Simulation summary

Calculations on a missing beryllium atom in BeSe₄Zn₃ in #215 with r²SCAN with HSE06 band edges yield a zero-phonon line for electron capture in charge state -1 of 1.96 eV, a Franck–Condon shift for electron capture at charge -1 of 0.41 eV, an avg. phonon energy (e⁻ capture at q = -1) of 22 meV, a lower-bound estimate of the Huang–Rhys parameter S for electron trapping in charge state -1 of 18.9, a classical barrier height E_b for radiationless electron capture at defect charge -1 of 1.46 eV and a peak emission energy E_em for electron capture at charge -1 (if radiative) of 1.55 eV.

With r²SCAN, we obtain for the (101̄0) face of Ag₂BaMgO₈V₂ in #147 (outermost layer O (out of AgVO₂), subsurface AgVO (out of AgVO₂) and O) a perpendicular relaxation of the outermost oxygen atoms away from the slab's central plane of -0.60 Å.

With HSE06, we obtain for the strontium–strontium complex (Sr_La–Sr_La) in hexagonal lanthanum oxide (remark: the host may rearrange around Sr_La–Sr_La(0)) a (0/2-) transition level above the valence band of 1.22 eV and a (0/2-) transition level below the conduction band of 4.08 eV.

Calculations on the (101̄0) face of hexagonal barium vanadium sulfide in #194 (outermost layer BaS, subsurface 2 S) with r²SCAN yield a surface formation energy of 0.34 J/m2.

Calculations on the (101) face of BaMnSe₃Sr in #62 (outermost layer Mn, subsurface 3 Se, from the bulk band edges) with r²SCAN+rVV10 yield an electron affinity (EA) of 3.15 eV.

Calculations on a missing silicon atom in barylite-1O (BaBe₂O₇Si₂) with r²SCAN with HSE06 band edges (remark: further charges may be stable) yield an unpaired-electron count n_unp at a net charge of -4 of 0.00.

With r²SCAN+rVV10 with HSE06 band edges, we obtain for nickel substituting for magnesium in ordered Mg₀.₂₅Cd₀.₇₅Se in #215 an emission FWHM at room temperature for electron capture in charge state +1 of 0.29 eV.

Calculations on the (131̄) face of C₁₄H₈AgN₅ in #15 (outermost layer NH, subsurface H, H, NH and 2 H, from the bulk band edges) with r²SCAN+rVV10 yield an electron affinity (EA) of 3.82 eV.

Calculations on sodium hopping between interstitial positions in zinc blende gallium phosphide (1+ charge state) with RPA+ on r²SCAN's orbitals yield a migration energy for three-dimensional diffusion of 1.13 eV.

Calculations on silicon substituting for nitrogen in CFN₂Y in #11 (site 2e at 0.56 0.25 0.78) with r²SCAN with HSE06 band edges (remark: further charges may be stable) yield a (3+/2+) triple donor level above the valence band of 1.39 eV, a (3+/2+) triple donor level below the conduction band of 3.17 eV, a (0/-) acceptor level above the valence band of 2.79 eV and a (0/-) acceptor level below the conduction band of 1.76 eV.

With r²SCAN on a learned potential's paths, we obtain for titanium hopping between interstitial positions in Ge₃Ti₅ in #193 (path: the easiest) an activation energy for migration of 0.40 eV.

Calculations on the (110) face of ordered Cd₀.₇₅Zn₀.₂₅Te in #121 (outermost layer CdZnTe₂, subsurface Te, from the bulk band edges) with r²SCAN+rVV10 yield an electron affinity (EA) of 4.21 eV.

With r²SCAN with HSE06 band edges, we obtain for interstitial hydrogen in P₂Sr in #14 a zero-phonon line for electron capture in charge state 0 of 0.80 eV and a Franck–Condon shift for electron capture at charge 0 of 0.91 eV.

Calculations on the (601̄) face of Bi₂O₄Sr in #12 (outermost layer Bi, subsurface O (out of 4 O), a half layer of O, Bi, Sr, Bi, a half layer of O, 3 O (out of 4 O), Bi and Sr) with r²SCAN+rVV10 yield a perpendicular relaxation of the outermost bismuth atoms away from the slab's central plane of 0.11 Å.

Calculations on B on Si's site in NaAlSiO4 in Pca21 (site 4a at 0.22 0.05 0.37) with r²SCAN with HSE06 band edges (remark: further charges may be stable) yield a (0/-) acceptor level above the valence band of 3.07 eV and a (0/-) acceptor level below the conduction band of 3.45 eV.

With r²SCAN+rVV10 with HSE06 band edges, we obtain for Br on S's site in Zn4(P2S6)3 in C2/m (site 8j at 0.08 0.35 0.34, in the growth that favours it most) a ΔH_f (E_F = E_VBM + E_g/2) of 1.60 eV.

With r²SCAN, we obtain for a random alloy of TaIr2.25Co0.75 in Pm-3m a mixing enthalpy ΔH_mix of 11.8 meV per atom, a mixing enthalpy interaction parameter of 0.084 eV per shared site, a spin magnetisation per atom of 0.17 Bohr magnetons per atom, a mass per unit volume of 19.17 g/cm3 and an excess volume relative to Vegard's law of 1.6 %.

With r²SCAN+rVV10, we obtain for the (100) face of rhenium oxytetrafluoride (ReOF₄) in #15 (outermost layer a half layer of F, subsurface F, 2 F, Re, OF, Re and OF, from the bulk band edges) an electron affinity (EA) of 5.86 eV.

Calculations on a self-trapped hole (STH) in holmium arsenate (HoAsO₄) in #141 with r²SCAN yield a stabilisation energy of the self-trapped state of 0.62 eV, a level position above the VBM of 1.90 eV, a lattice distortion energy of 1.28 eV and a migration barrier of 0.10 eV.

Calculations on a self-localized electron in ordered Hf₀.₅Zr₀.₅O₂ in #65 with r²SCAN yield a stabilisation energy of the self-trapped state of 0.37 eV, an energy level below the conduction band minimum of 1.27 eV, a lattice distortion energy of 0.90 eV and a migration barrier of 0.03 eV.

Calculations on a missing magnesium atom in Bi₂CaMg₂ in #164 with HSE06 yield a (0/-) acceptor level above the valence band of 0.01 eV, a (0/-) acceptor level below the conduction band of 1.10 eV, a (-/2-) double acceptor level above the valence band of 0.06 eV and a (-/2-) double acceptor level below the conduction band of 1.06 eV.

With r²SCAN+rVV10, we obtain for the (010) face of AlBa₂LaTe₅ in #36 (outermost layer Te, subsurface Te) a perpendicular relaxation of the outermost tellurium atoms away from the slab's central plane of -0.04 Å.

With r²SCAN with HSE06 band edges, we obtain for a missing oxygen atom in Ga₃O₁₄SbSi₂Sr₃ in #150 (site 6g at 0.09 0.22 0.77, in the growth that favours it most) (remark: further charges may be stable; From another starting structure this defect rearranged the whole cell, so a lower form exists, its energies are upper limits, and its levels may be wrong) a formation energy at the VBM for charge state +2 of -3.63 eV, a formation energy at the VBM for charge state +1 of -0.82 eV and a formation energy at the VBM for charge state 0 of 1.57 eV.

With r²SCAN, we obtain for the (001) face of orthorhombic lithium titanyl phosphate (outermost layer a half layer of O, subsurface Ti, O, P, O, Li₂O₂, O, P, O, Ti and 4 O, from the bulk band edges) an ionization potential (IP) of 6.89 eV.